| formula | method | QSGW direct band gap [eV] | measured |
|---|---|---|---|
| zinc blende indium phosphide | QSGW | 1.81 | band gap 1.35 eV (cubic (-43m)) |